diamond-cubic germanium, point defect Fe_Ge | HSE | r_min(Fe–Ge), charge state q = 0: 2.42 Å | off-centre displacement of the Fe atom at charge 0: 0.09 Å | r_min(Fe–Ge), charge state q = -1: 2.39 Å | off-centre displacement of the Fe atom at charge -1: 0.07 Å | r_min(Fe–Ge), charge state q = -2: 2.39 Å | off-centre displacement of the Fe atom at charge -2: 0.08 Å
a-ZrO2/a-Al2O3 interface with a nearby oxygen vacancy, 4.1 Å into the amorphous ZrO2 from interface 2, at a site bonded to 3 Zr | HSE (remark: one site in one model) | total spin moment in charge state +1: 1 Bohr magnetons | shortest Zr-Zr distance across the vacancy in charge state +1: 4.01 Å | max. Hirshfeld spin per atom (Zr, q = +1): 0.26 Bohr magnetons
BH2OC(CH3)(CHC(CH3)(O))* → BHOC(CH3)(CHC(CH3)(O))* + H* on Mo(111) | RPBE//rev-vdW-DF2 | forward activation barrier from the adsorbed reactant: 0.01 eV | transition-state energy referenced to the vapour-phase reactant: -1.13 eV
gas-phase reaction Al(NMe2)3 → AlH(NMe2)2 + MeN=CH2 | transition-state theory on PBE0-D3(BJ) (remark: not checked against measurements; the saddle lies below the separated products) | log10[k∞(200 °C)/s⁻¹]: -5.7 | log10[k∞(300 °C)/s⁻¹]: -2.3 | log10[k∞(400 °C)/s⁻¹]: 0.1
2H-tungsten(IV) selenide, point defect Pt_W | r2SCAN+rVV10 | Bader charge of the Pt atom in charge state +1: -0.08 e | Bader charge of the Pt atom in charge state -1: -0.08 e | Bader charge of the Pt atom in charge state -2: -0.08 e
Ru(EtCp)2 adsorbed on Co(0001), with a full layer of H in fcc hollows, coverage 1.19 per nm², intact | r2SCAN+rVV10 (remark: a dense layer's value rather than a lone molecule's) | E_def(surface): 0.00 eV | adsorbate strain energy (distortion/interaction analysis): 0.01 eV | interaction energy (E_int) of the distorted fragments, adsorbate and surface: -0.83 eV | change in nonlocal dispersion energy on adsorption: -0.76 eV
C2H5 adsorbed on Si-terminated TiSi(210) (axes b < c < a) | r2SCAN+rVV10//rev-vdW-DF2 (remark: the same calculation in rev-vdW-DF2 missed its lab check) | formation energy referenced to gas-phase CH4 and H2: 1.17 eV
gaseous Zn(tBu)2, name: bis(tert-butyl)zinc | ωB97M-V without VV10//ωB97X-D3(BJ) (remark: not checked against measurements) | mean static electronic polarizability volume α′: 19.5 Å^3
the aqueous cleavage of the Si-Si bond of SiH3-SiH3 (a cluster model of silicon) by water (helped by F⁻), 3 further explicit waters, etchant at 1 mol/L, an alternative to the lowest path found, associative path | ωB97M-V/C-PCM//B3LYP-D4 (remark: this method missed its lab check) | maximum Gibbs energy rise from the reactants or any minimum to a later transition state at 25 °C: 94.0 kJ/mol
clean Si0.75Ge0.25(001)-(2×1) strained to Si (−1.0%), reaction SiH2Cl2(g) → SiHCl2* + H* (dissociative adsorption) at the two atoms of one dimer (bare Si and bare Si), 2.36 nm² cell | transition-state theory on r2SCAN+rVV10 (remark: this method missed its lab check on barriers; one random arrangement of the alloy) | log10 of the rate constant in s⁻¹ from the adsorbed state at 800 °C: 10.7 | log10 of the rate constant in s⁻¹ from the adsorbed state at 1000 °C: 11.0
monoclinic (P21/c) HfO2 with Ti on 12.5% of the cation sites, stress-free, one quasi-random Hf28Ti4O64 cell | r2SCAN+rVV10 | monoclinic cell angle: 99.3 deg | volume per cation site: 33.62 Å^3
isolated Na⁰–Os⁰ atom pair, lowest electronic state found | scalar-relativistic r2SCAN | ε_HOMO(R = 0.25 Å): -6.45 eV | ε_HOMO(R = 0.3 Å): -5.61 eV | ε_HOMO(R = 0.35 Å): -5.76 eV | ε_HOMO(R = 0.4 Å): -5.86 eV | ε_HOMO(R = 0.45 Å): -5.75 eV | ε_HOMO(R = 0.5 Å): -5.48 eV